Calculated properties

compound; case; functional; remark; result
gaseous WF5(NEtMe); name: (ethylmethylamido)pentafluorotungsten; ωB97M-V//ωB97X-D3(BJ); "not checked against measurements; the ion is at best metastable"; adiabatic ionization energy 9.04 eV
gaseous CH3CH2CHCH2CH2CH3; -; ωB97M-V//ωB97X-D3(BJ); not checked against measurements; adiabatic ionization energy 6.86 eV
gaseous SiClI2; name: chlorodiiodosilyl radical; B2GP-PLYP-D3(BJ)//ωB97X-D3(BJ); -; adiabatic ionization energy 7.35 eV
gaseous Al(CH2tBu)Cl2; name: dichloro(neopentyl)aluminium; r2SCAN-D4//ωB97X-D3(BJ); -; adiabatic ionization energy 8.86 eV
gaseous HfCl(NEt2); name: chloro(diethylamido)hafnium; ωB97M-V//ωB97X-D3(BJ); "not checked against measurements; the spin-orbit correction may lower a closed shell slightly too much"; adiabatic IE with rearrangement upon ionization 6.16 eV
gaseous Co(CO)(SMe2); name: carbonyl(dimethyl sulfide)cobalt; ωB97M-V//ωB97X-D3(BJ); not checked against measurements; adiabatic ionization energy 5.63 eV
gaseous CrF5; name: chromium pentafluoride; r2SCAN-D4//ωB97X-D3(BJ); "not checked against measurements; a ground state's spin is unsure"; adiabatic ionization potential (cation consists of loosely bound fragments) 13.20 eV
gaseous InMe(OH)2; name: dihydroxo(methyl)indium; r2SCAN-D4//ωB97X-D3(BJ); not checked against measurements; "adiabatic ionization energy 9.17 eV; AEA 0.88 eV; anion vertical detachment energy 1.70 eV"
gaseous GeMe2(NHtBu); name: (tert-butylamido)dimethylgermanium; ωB97M-V//ωB97X-D3(BJ); not checked against measurements; adiabatic ionization energy 5.66 eV
gaseous YF; name: yttrium monofluoride; B2GP-PLYP-D3(BJ)//ωB97X-D3(BJ); this method's mean absolute error is over its lab check's limit; adiabatic ionization energy 6.58 eV
gaseous GeOBr2; name: dibromooxogermanium; CCSD(T)//ωB97X-D3(BJ); not checked against measurements; "adiabatic ionization energy 10.18 eV; vertical electron affinity 1.23 eV; AEA 2.55 eV; anion vertical detachment energy 3.55 eV"
gaseous MgF2; name: magnesium difluoride; CCSD(T)//ωB97X-D3(BJ); not checked against measurements; "adiabatic ionization energy 13.00 eV; vertical electron affinity 0.32 eV; AEA 0.68 eV; anion vertical detachment energy 1.33 eV"
gaseous MnO2; name: manganese dioxide; PBE0-D3(BJ)//ωB97X-D3(BJ); "not checked against measurements; the double hybrid and the other functionals disagree; a ground state's spin is unsure"; adiabatic ionization energy 10.31 eV
gaseous CI3; name: triiodomethyl radical; PBE0-D3(BJ)//ωB97X-D3(BJ); -; adiabatic ionization energy 7.49 eV
gaseous NiBr(NH2); name: amidobromonickel; r2SCAN-D4//ωB97X-D3(BJ); "not checked against measurements; a ground state's spin is unsure; an electronic state is unsure"; adiabatic ionization energy 9.14 eV
gaseous WMe3; name: trimethyltungsten; B2GP-PLYP-D3(BJ)//ωB97X-D3(BJ); "not checked against measurements; a ground state's spin is unsure"; adiabatic ionization energy 6.86 eV
gaseous CrO2Br; name: bromodioxochromium; B2GP-PLYP-D3(BJ)//ωB97X-D3(BJ); "not checked against measurements; the double hybrid and the other functionals disagree; spin-contaminated; a ground state's spin is unsure"; adiabatic ionization energy 8.86 eV
gaseous AlMe(tBu); name: (tert-butyl)(methyl)aluminium; B2GP-PLYP-D3(BJ)//ωB97X-D3(BJ); -; adiabatic ionization energy 5.96 eV
gaseous CH3CH(CH2)OH; -; ωB97M-V//ωB97X-D3(BJ); not checked against measurements; adiabatic IE with rearrangement upon ionization 5.65 eV
gaseous IrCp(NMe3); name: (cyclopentadienyl)(trimethylamine)iridium; r2SCAN-D4//ωB97X-D3(BJ); not checked against measurements; "adiabatic IE with rearrangement upon ionization 5.30 eV; adiabatic electron affinity (anion optimises to a rearranged structure) 0.28 eV; VDE (rearranged anion) 0.76 eV"
gaseous AlCl2(NH2); name: amidodichloroaluminium; B2GP-PLYP-D3(BJ)//ωB97X-D3(BJ); not checked against measurements; "adiabatic ionization energy 9.87 eV; AEA 0.58 eV; anion vertical detachment energy 1.97 eV"
gaseous CH3OCFCF3; -; ωB97M-V//ωB97X-D3(BJ); not checked against measurements; adiabatic ionization energy 7.40 eV
gaseous c-C5HF7; name: 1,3,3,4,4,5,5-heptafluorocyclopentene; r2SCAN-D4//ωB97X-D3(BJ); -; adiabatic ionization energy 10.92 eV
gaseous CI4; name: tetraiodomethane; CCSD(T)//ωB97X-D3(BJ); not checked against measurements; "adiabatic IE with rearrangement upon ionization 8.96 eV; vertical electron affinity 1.55 eV; AEA 2.22 eV; anion vertical detachment energy 2.16 eV"